Crystal	Space group	Case	Functional	Formation energy [eV per atom]	observed
CaY2HfSe6	Cmcm	-	r²SCAN	-2.00	-
Ba2CaMnSe4	P21/m	-	r²SCAN	-1.94	-
SrAg3GaSe4	#111	-	r²SCAN	-0.77	-
CaMn3Ge	Cm	-	r²SCAN	-0.16	-
AgCu2SbO4	#2	-	r2SCAN+rVV10	-0.87	-
Al7C	#123	-	r²SCAN	0.26	-
Ga5Ge2	#14	-	r²SCAN	0.02	-
Ba3CaGeN4	#2	-	r²SCAN	-0.74	-
BiGeRuO7	P-1	-	r2SCAN+rVV10	-1.24	-
LiAlH4	#18	-	r²SCAN	-0.20	LiAlH4 (P21/c): formation enthalpy -116.3 kJ/mol (298.15 K)
GeAs2Se5	#14	-	r2SCAN+rVV10	-0.19	-
Ba5CuC2O2	#63	-	r²SCAN	-1.03	-
CoGaGeO5	Cc	-	r2SCAN+U	-1.70	-
Au2O3	#11	NSP calculation	r²SCAN	-0.10	Au2O3 (Fdd2): formation enthalpy -12.98 kJ/mol (298 K)
cubic spinel ZnGa2O4	-	NSP calculation	r²SCAN	-2.01	-
LaPtSi	#109	-	r2SCAN+rVV10	-1.23	-
LiHgGa3Sb4	#215	-	r2SCAN+rVV10	-0.17	-
Mg2Ta2O5	#2	-	r²SCAN	-2.74	-
La5V2O12	#5	-	r2SCAN+U	-3.42	-
Cu2MnWTe5	#113	-	r2SCAN+rVV10	-0.16	-
FeF3	Pmma	-	HSE06	-2.69	FeF3 (trigonal, R-3c): formation enthalpy -1042 kJ/mol
Y4V5Ni3	R-3m	-	r²SCAN	0.03	-
ordered Ga0.5Al1.5O3	#141	-	r2SCAN+rVV10	-3.06	-
TlFeO(CO3)	#61	-	r2SCAN+U	-1.46	-
CsBiTe2	#166	-	r2SCAN+rVV10	-0.74	-
TiGa2Sn2	#38	-	r²SCAN	-0.20	-
SrCaMoTe4	#10	-	r2SCAN+rVV10	-1.21	-
Sb4As2Te3	#166	-	r2SCAN+D4	-0.04	-
In2SbTe2	R-3m	-	r2SCAN+rVV10	-0.33	-
Cu3SnO5	#14	-	r2SCAN+rVV10	-1.14	-
CuAuSe	#11	-	r2SCAN+rVV10	-0.09	-
K7P3	#166	-	r2SCAN+rVV10	-0.39	-